Computed values

## Pt5CuSi in P4/mmm
r²SCAN results
states at Fermi level with spin-orbit coupling: 0.69 per eV per atom
cohesive energy with spin-orbit coupling: 5.24 eV/atom

## Sn2Ga3NiY3 in P-62m, hexagonal
r²SCAN results
states at Fermi level with spin-orbit coupling: 0.53 per eV per atom

## PtPd3Y4 in Pm, monoclinic
r²SCAN results
states at Fermi level with spin-orbit coupling: 0.62 per eV per atom

## Al9PtBa in P6_3/mmc, hexagonal
r²SCAN results
states at Fermi level with spin-orbit coupling: 0.26 per eV per atom

## Y4GeBi2Se in P2/m
r²SCAN+rVV10 results
states at Fermi level with spin-orbit coupling: 0.14 per eV per atom

## AuCu4Ge in Imma, orthorhombic
r²SCAN results
states at Fermi level with spin-orbit coupling: 0.32 per eV per atom

## AlCoTa in Cmcm, orthorhombic
r²SCAN results
states at Fermi level with spin-orbit coupling: 0.41 per eV per atom
cohesive energy with spin-orbit coupling: 5.57 eV/atom

## Sn2PdHf6 in P-62m, hexagonal
r²SCAN results
states at Fermi level with spin-orbit coupling: 0.63 per eV per atom

## ordered Hf0.8Zr0.2Rh in P4/mmm, tetragonal
r²SCAN results
states at Fermi level with spin-orbit coupling: 0.78 per eV per atom
cohesive energy with spin-orbit coupling: 6.47 eV/atom

## CuAuSn6 in C2/m
r²SCAN results
states at Fermi level with spin-orbit coupling: 0.48 per eV per atom

## MgHf2FeIr2Al2 in P-4m2
r²SCAN results
states at Fermi level with spin-orbit coupling: 0.45 per eV per atom
cohesive energy with spin-orbit coupling: 5.47 eV/atom

## Ni4Hf3Ge2Si2 in Immm, orthorhombic
r²SCAN results
states at Fermi level with spin-orbit coupling: 0.22 per eV per atom